Calculated properties

r2SCAN meta-GGA run on amorphous indium-zinc oxide (5:1 In:Zn), O atom (bonded to 4 In; 3.35 Å from the defect) (the higher in coupling of 2 such) at an O vacancy holding one H (charge -1; as H on metal; the missing O was bonded to 3 In; nearest metals In at 1.9 Å, In at 2.0 Å, In at 2.4 Å, In at 2.7 Å and Zn at 4.0 Å) (remark: such values missed their lab check; a learned potential made the glass; the structure isn't a minimum in HSE06; it may ionize in a larger cell; metals trap two of the electrons, and in HSE06 such forms are almost never as stable as charge +1) finished: electric quadrupole coupling constant C_Q of the O-17 nucleus = 2.80 MHz, EFG tensor asymmetry = 0.30
HSE06 on r2SCAN geometries run on amorphous In-Ga-Zn oxide (In:Ga:Zn = 1:3:6), O atom (bonded to 2 Ga and 1 Zn; to 1 In and 2 Ga without the defect; 3.66 Å from the defect) at interstitial H (charge -1; as a hydroxyl; nearest metals Zn at 2.4 Å, Zn at 2.4 Å, In at 2.6 Å, Zn at 2.7 Å and Zn at 2.7 Å) (remark: such values missed their lab check; a learned potential made the glass; metals trap two of the electrons, and in HSE06 such forms are almost never as stable as charge +1) finished: electric quadrupole coupling constant C_Q of the O-17 nucleus = 5.06 MHz
r2SCAN meta-GGA run on low-density a-InGaZnO4 model with ρ = 5.24 g·cm⁻³, O atom (bonded to 2 In and 1 Zn; to 2 In and 2 Zn without the defect; 1.92 Å from the defect) at interstitial H (charge +1; as a hydroxyl; nearest metals Zn at 2.6 Å, Zn at 2.6 Å, In at 2.8 Å, In at 2.9 Å and Ga at 3.2 Å) (remark: such values missed their lab check; a learned potential made the glass) finished: electric quadrupole coupling constant C_Q of the O-17 nucleus = 2.71 MHz, EFG tensor asymmetry = 0.50
HSE06 on r2SCAN geometries run on In-Ga-Zn oxide (amorphous, 2:1:1 metal atomic ratio), O atom (bonded to 1 Ga and 2 Zn; 3.98 Å from the defect) at interstitial H (charge -1; as a hydroxyl; nearest metals In at 2.5 Å, In at 2.7 Å, Zn at 2.7 Å, In at 2.8 Å and Ga at 3.0 Å) (remark: such values missed their lab check; a learned potential made the glass; metals trap two of the electrons, and in HSE06 such forms are almost never as stable as charge +1; includes a lasting rearrangement of the glass) finished: electric quadrupole coupling constant C_Q of the O-17 nucleus = 5.86 MHz
r2SCAN meta-GGA run on amorphous indium-zinc oxide (1:1 In:Zn), O atom (bonded to 3 In and 1 Zn; 2.85 Å from the defect) at interstitial H (charge -1; as H on metal; nearest metals In at 1.7 Å, In at 1.9 Å, In at 2.7 Å, In at 2.8 Å and In at 3.4 Å) (remark: such values missed their lab check; a learned potential made the glass; usually not the lowest form at this charge; the sign means little, as η is near 1) finished: electric quadrupole coupling constant C_Q of the O-17 nucleus = -2.56 MHz, EFG tensor asymmetry = 0.93
LAK on r2SCAN geometries run on In-Ga-Zn oxide (amorphous, 10:1:1 metal atomic ratio), O atom (bonded to 2 In and 1 Ga; 3.03 Å from the defect) at interstitial H (charge -1; as H on metal; nearest metals In at 1.9 Å, In at 2.0 Å, Ga at 2.8 Å, Ga at 3.0 Å and In at 3.1 Å) (remark: such values missed their lab check; a learned potential made the glass; usually not the lowest form at this charge) finished: electric quadrupole coupling constant C_Q of the O-17 nucleus = 2.16 MHz
HSE06 on r2SCAN geometries run on amorphous indium-zinc oxide (2:1 In:Zn), O atom (bonded to 3 In and 1 Zn; 3.53 Å from the defect) at interstitial H (charge +1; as a hydroxyl; nearest metals Zn at 2.3 Å, In at 2.6 Å, In at 2.6 Å, Zn at 2.6 Å and In at 2.9 Å) (remark: such values missed their lab check; a learned potential made the glass) finished: electric quadrupole coupling constant C_Q of the O-17 nucleus = 2.52 MHz
r2SCAN meta-GGA run on In-Ga-Zn oxide (amorphous, 1:4:1 metal atomic ratio), O atom (bonded to 1 In and 2 Ga; 2.68 Å from the defect) at interstitial H (charge +1; as a hydroxyl; nearest metals In at 2.4 Å, Ga at 2.5 Å, Ga at 2.6 Å, Ga at 2.8 Å and Ga at 3.0 Å) (remark: such values missed their lab check; a learned potential made the glass) finished: electric quadrupole coupling constant C_Q of the O-17 nucleus = 5.78 MHz, EFG tensor asymmetry = 0.29
r2SCAN meta-GGA run on amorphous indium-gallium oxide (1:2 In:Ga), O atom (bonded to 1 In and 2 Ga; 3.16 Å from the defect) at an O vacancy holding one H (charge +1; as H on metal; the missing O was bonded to 1 In and 3 Ga; nearest metals Ga at 2.1 Å, Ga at 2.1 Å, In at 2.2 Å, Ga at 2.4 Å and Ga at 3.2 Å) (remark: such values missed their lab check; a learned potential made the glass) finished: electric quadrupole coupling constant C_Q of the O-17 nucleus = 4.94 MHz, EFG tensor asymmetry = 0.47
LAK on r2SCAN geometries run on In-Ga-Zn oxide (amorphous, 3:1:1 metal atomic ratio), O atom (bonded to 2 In and 1 Ga at 1.90 to 2.32 Å), melt-quench model no. 4, without defects (remark: such values missed their lab check; a learned potential made the glass) finished: electric quadrupole coupling constant C_Q of the O-17 nucleus = -3.52 MHz
r2SCAN meta-GGA run on In-Ga-Zn oxide (amorphous, 2:2:1 metal atomic ratio), O atom (neighbours Ga at 1.84 Å (which has 4 O), Zn at 1.88 Å (4 O), In at 2.13 Å (5 O); 3.94 Å from the defect) at interstitial H (charge -1; as H on metal; nearest metals Zn at 1.7 Å, Ga at 1.7 Å, Ga at 3.1 Å, Ga at 3.4 Å and Zn at 3.5 Å) (remark: such values missed their lab check; a learned potential made the glass; usually not the lowest form at this charge) finished: electric quadrupole coupling constant C_Q of the O-17 nucleus = 3.76 MHz, EFG tensor asymmetry = 0.39
HSE06 on r2SCAN geometries run on amorphous indium-gallium oxide (1:1 In:Ga), O atom (bonded to 3 In; to 3 In and 1 Ga without the defect; 3.04 Å from the defect) at an O vacancy holding one H (charge -1; as H on metal; the missing O was bonded to 4 In; nearest metals In at 2.1 Å, In at 2.3 Å, In at 2.3 Å, In at 2.6 Å and Ga at 3.1 Å) (remark: such values missed their lab check; a learned potential made the glass; it may ionize in a larger cell; metals trap two of the electrons, and in HSE06 such forms are almost never as stable as charge +1) finished: electric quadrupole coupling constant C_Q of the O-17 nucleus = 4.12 MHz
r2SCAN with semicore states run on In-Ga-Zn oxide (amorphous, 5:1:6 metal atomic ratio), O atom (bonded to 1 In and 3 Zn at 1.93 to 2.11 Å), melt-quench model no. 3, without defects (remark: such values missed their lab check; a learned potential made the glass) finished: electric quadrupole coupling constant C_Q of the O-17 nucleus = 0.95 MHz
HSE06 on r2SCAN geometries run on In-Ga-Zn oxide (amorphous, 2:1:3 metal atomic ratio), O atom (bonded to 2 In and 1 Ga; 3.01 Å from the defect) at interstitial H (charge +1; as a hydroxyl; nearest metals Zn at 2.5 Å, Zn at 2.5 Å, In at 2.7 Å, Zn at 2.7 Å and In at 3.0 Å) (remark: such values missed their lab check; a learned potential made the glass; the sign means little, as η is near 1) finished: electric quadrupole coupling constant C_Q of the O-17 nucleus = -5.05 MHz
HSE06 on r2SCAN geometries run on In-Ga-Zn oxide (amorphous, 4:2:3 metal atomic ratio), O atom (bonded to 2 In and 2 Zn; 3.59 Å from the defect) at an O vacancy holding one H (charge +1; as H on metal; the missing O was bonded to 1 In, 1 Ga and 1 Zn; nearest metals Ga at 1.8 Å, In at 2.1 Å, Zn at 2.4 Å, In at 3.2 Å and Zn at 3.3 Å) (remark: such values missed their lab check; a learned potential made the glass) finished: electric quadrupole coupling constant C_Q of the O-17 nucleus = 2.65 MHz
LAK on r2SCAN geometries run on amorphous gallium-zinc oxide (5:1 Ga:Zn), O atom (bonded to 2 Ga and 1 Zn; 3.10 Å from the defect) at an O vacancy (charge +2; the missing O was bonded to 1 Ga and 2 Zn; nearest metals Ga at 2.3 Å, Zn at 2.9 Å, Ga at 2.9 Å, Zn at 2.9 Å and Ga at 3.3 Å) (remark: such values missed their lab check; a learned potential made the glass) finished: electric quadrupole coupling constant C_Q of the O-17 nucleus = 6.30 MHz